Computed values

| Crystal | Symmetry | Case | Theory | Remark | Change in total cell magnetization due to one vacancy [μB] |
|---|---|---|---|---|---|
| La2MgTiO6 | P21/c | neutral O vacancy | r2SCAN+U | - | 0.00 |
| thulium chromium oxide Tm3CrO6 | #148 | neutral oxygen vacancy | r2SCAN+U | 4f moments left out | 0.00 |
| rubidium terbium silver telluride RbTb2Ag3Te5 | #63 | neutral tellurium vacancy | r2SCAN+rVV10 | 4f moments left out | 0.00 |
| La2ZnIrO6 | P21/c | neutral O vacancy | r2SCAN | - | 0.00 |
| thulium ruthenium germanide TmRu2Ge2 | #139 | neutral ruthenium vacancy | r2SCAN | 4f moments left out | 0.00 |
| MnAsS3 | #12 | neutral manganese vacancy | r2SCAN+rVV10 | - | 3 |
| yttrium gallium telluride Y3GaTe2 | #71 | neutral tellurium vacancy | r2SCAN+rVV10 | - | 0.00 |
| lanthanum nickel tin oxide La2NiSnO6 | #14 | neutral oxygen vacancy | r2SCAN | - | 0.00 |
| ruarsite (RuAsS) | P21/c | neutral S vacancy | r2SCAN | - | 0.00 |
| Ag4TeS5 | #87 | neutral sulfur vacancy | r2SCAN+rVV10 | - | 0.00 |
| mercury tin sulfide HgSnS3 | #11 | neutral mercury vacancy | r2SCAN | - | 0.00 |
| Fe-Co-Pd compound FeCoPd6 | #123 | neutral iron vacancy | r2SCAN | - | -3.32 |
| copper mercury indium selenide CuHg2InSe4 | #8 | neutral copper vacancy | r2SCAN | - | 0.00 |
| silver cadmium gallium sulfide AgCd2GaS4 | #121 | neutral silver vacancy | r2SCAN | - | 0.00 |
| zirconium oxide Zr6O11 | #25 | neutral oxygen vacancy | r2SCAN | - | 0.00 |
| InTaO4 (indium tantalate) | #60 | neutral oxygen vacancy | r2SCAN | - | 0.00 |